Calculated properties

Within DFT (PBEsol), the (010) surface of Ba3WO6 (space group C2/m) (12.1 Å film) is found to have an electron affinity (EA) of 1.96 eV.

A neutral H interstitial in MgNb2S4 (space group Pnnm) (28-atom cell) was studied in HSE06 hybrid DFT, where its calculated maximum bandgap in the neighbourhood of the Fermi energy equals 0.659 eV.

LiNbO3-type zinc metagermanate (space group R3c, no. 161) was studied in GW (G0W0@HSE06), where its calculated maximum bandgap in the neighbourhood of the Fermi energy equals 4.521 eV and its calculated E_LUMO − E_HOMO equals 4.521 eV.

Within HSE06 hybrid DFT, triclinic PdFe4Ni2 (space group P-1, no. 2) is found to have a density of states within about 0.4 eV of the Fermi energy of 0.379 states/eV per atom, a spin polarisation of the electronic states near the Fermi level of -44.67 % and a maximum atom-resolved spin moment of 3.273 Bohr magnetons.